Task: estimate the vdW-DF-C09 result for In2Ga2SeTe3 in Cm.
Answer: mean density of states in a window of roughly ±0.4 eV centred on EF 0.396 states/eV per atom

Task: estimate the rMS-RPBEl result for a substitutional W impurity at the Ti site (WTi) in L12 titanium trialuminide in Pm-3m (x_W = 6.25%).
Answer: mean density of states in a window of roughly ±0.4 eV centred on EF 0.533 states/eV per atom

Task: estimate the WC result for fluorite-type PtSn2 in Fm-3m.
Answer: mean density of states in a window of roughly ±0.4 eV centred on EF 0.373 states/eV per atom

Task: estimate the PBEsol result for a neutral Pd-on-Ni antisite (PdNi) (next to 3 Co and 9 Ni) in monoclinic Co2PdNi6 in C2/m (36-atom supercell).
Answer: mean density of states in a window of roughly ±0.4 eV centred on EF 1.276 states/eV per atom, spin polarization near the Fermi level -66.79 %, net spin magnetisation per cell 30.16 μ_B and highest spin moment of any atom 1.810 μ_B

Task: estimate the r²SCAN result for Ga substituting for Fe (next to 9 Fe and 3 Mn) in MnFe2Co2 in P3m1 (6.25% Ga).
Answer: mean density of states in a window of roughly ±0.4 eV centred on EF 0.897 states/eV per atom, spin polarization near the Fermi level -65.22 %, net spin magnetisation per cell 99.08 μ_B and highest spin moment of any atom 3.542 μ_B

Q: What does HSEsol give for a neutral Hf-on-Zn antisite (HfZn) in tetragonal HfNi2ZnAl4 in I4/mmm (32-atom supercell)?
A: The mean density of states in a window of roughly ±0.4 eV centred on EF is 0.312 states/eV per atom.

Task: estimate the HSE06 result for a substitutional Ga impurity at the Sn site (GaSn) in tetragonal Pd2AuSn in P4/mmm (1 of 8 replaced) (remark: doubtful: it relaxed to a cell whose proportions differ from the given one's by over 8%).
Answer: mean density of states in a window of roughly ±0.4 eV centred on EF 0.329 states/eV per atom

Q: What does N12 give for Cl substituting for C (site 3 of 3) in Ti4TaAl2C3 in R3m (1 in 12)?
A: The mean density of states in a window of roughly ±0.4 eV centred on EF is 0.397 states/eV per atom.

Task: estimate the HSE06 result for NbMoSn2S8 in Pmm2.
Answer: mean density of states in a window of roughly ±0.4 eV centred on EF 0.275 states/eV per atom

Q: What does vdW-DF-C09 give for BaTa4O6 in P4/mmm?
A: The mean density of states in a window of roughly ±0.4 eV centred on EF is 0.210 states/eV per atom.

Q: What does rev-vdW-DF2 give for a neutral Ge-site vacancy (VGe) (site 3 of 4) in orthorhombic Hf5Ti5Ge6 in Amm2 (32-atom supercell)?
A: The mean density of states in a window of roughly ±0.4 eV centred on EF is 0.724 states/eV per atom.

Task: estimate the PBEsol result for CaLaZn in I4mm.
Answer: mean density of states in a window of roughly ±0.4 eV centred on EF 0.979 states/eV per atom

Task: estimate the PBEsol result for orthorhombic TiFeP in Pnma.
Answer: mean density of states in a window of roughly ±0.4 eV centred on EF 0.729 states/eV per atom

Task: estimate the HSE06 result for a substitutional Hg impurity at the Tl site (HgTl) in cubic TlPdF3 in Pm-3m (1 of 8 replaced).
Answer: mean density of states in a window of roughly ±0.4 eV centred on EF 0.257 states/eV per atom

Task: estimate the OFR2 result for hexagonal ScPt2Sn in P63/mmc.
Answer: mean density of states in a window of roughly ±0.4 eV centred on EF 0.414 states/eV per atom

Q: What does r²SCAN+SOC give for HfZr2N3 in P-6m2?
A: The mean density of states in a window of roughly ±0.4 eV centred on EF is 0.235 states/eV per atom.

Task: estimate the PBEsol result for a neutral vanadium-site vacancy (v_{V}) in trigonal VMoP2 in P-3m1 (36-atom supercell).
Answer: mean density of states in a window of roughly ±0.4 eV centred on EF 0.462 states/eV per atom

Q: What does PBEsol give for a substitutional Zn impurity at the Ge site (ZnGe) in tetragonal SrMg6Ge2 in P4/mmm (1 of 8 replaced)?
A: The mean density of states in a window of roughly ±0.4 eV centred on EF is 0.346 states/eV per atom.

Q: What does r²SCAN+SOC give for a neutral Ga-on-Pd antisite (GaPd) in trigonal Y2Pt3PdGa2 in P3m1 (32-atom supercell)?
A: The mean density of states in a window of roughly ±0.4 eV centred on EF is 0.445 states/eV per atom.

Q: What does HSE06 give for a substitutional Au impurity at the Pt site (AuPt) (site 2 of 3) in orthorhombic TaRh6Pt5 in Cmmm (1 of 15 replaced)?
A: The mean density of states in a window of roughly ±0.4 eV centred on EF is 0.743 states/eV per atom.

Task: estimate the HSE06 result for orthorhombic VW5Mo6 in Immm.
Answer: mean density of states in a window of roughly ±0.4 eV centred on EF 0.361 states/eV per atom

Q: What does MS0 give for tetragonal Hf2Ru in I4/mmm?
A: The mean density of states in a window of roughly ±0.4 eV centred on EF is 0.934 states/eV per atom.

Task: estimate the HSE06+D3(BJ) result for orthorhombic Ta2NbWS8 in Pmm2.
Answer: mean density of states in a window of roughly ±0.4 eV centred on EF 0.389 states/eV per atom

Q: What does r²SCAN give for monoclinic Mo3Ge4Si2 in C2/m?
A: The mean density of states in a window of roughly ±0.4 eV centred on EF is 0.158 states/eV per atom.

Task: estimate the r²SCAN result for a substitutional Hf impurity at the Ti site (HfTi) in rhombohedral CaTiSb2 in R-3m (x_Hf = 14.3%).
Answer: mean density of states in a window of roughly ±0.4 eV centred on EF 0.395 states/eV per atom

Q: What does r²SCAN give for cubic NbMo in Pm-3m?
A: The mean density of states in a window of roughly ±0.4 eV centred on EF is 0.661 states/eV per atom.

Q: What does TM give for a substitutional Zr impurity at the Ca site (ZrCa) in tetragonal Ca2Pd3AuAl4 in P-4m2 (1 of 8 replaced)?
A: The mean density of states in a window of roughly ±0.4 eV centred on EF is 0.532 states/eV per atom.

Q: What does LDA give for Sb substituting for Bi in YZrBi in I4/mmm (1 in 10)?
A: The mean density of states in a window of roughly ±0.4 eV centred on EF is 0.971 states/eV per atom.

Q: What does LDA give for a neutral W-site vacancy (VW) (site 2 of 3) in orthorhombic TaW3S2Se6 in Pmm2 (24-atom supercell)?
A: The mean density of states in a window of roughly ±0.4 eV centred on EF is 0.274 states/eV per atom.

Task: estimate the N12 result for hexagonal V4InC2Sb in P-6m2.
Answer: mean density of states in a window of roughly ±0.4 eV centred on EF 0.825 states/eV per atom

Task: estimate the r²SCAN result for a neutral Mg-site vacancy (VMg) (next to 9 Mg and 3 Y) in rhombohedral Mg5Y in R32 (24-atom supercell).
Answer: mean density of states in a window of roughly ±0.4 eV centred on EF 0.664 states/eV per atom

Task: estimate the BEEF-vdW result for a substitutional Ca impurity at the Mg site (CaMg) in tetragonal BaMgCuAs2 in I-4m2 (1 of 5 replaced).
Answer: mean density of states in a window of roughly ±0.4 eV centred on EF 0.488 states/eV per atom